formula  symmetry  case  method  calculated max. energy gap near EF [eV]  calculated energy gap between occupied and unoccupied states [eV]  experimental value
zinc silicate  I-42d, #122  carbon at the silicon position, substituted fraction x = 1/8  HISS  5.636  5.636  undoped Zn2SiO4 (willemite, R-3): band gap 5.4 eV
germanium telluride  -  two-dimensional (2D) nanosheet  HSE06 hybrid DFT  0.863  0.863  -
Ga2Ge2O7  C2/m, #12  -  DFT-LDA  2.572  2.572  -
Be4CdZn3Te8  P3m1, #156  -  HSE06 hybrid DFT  2.119  2.119  -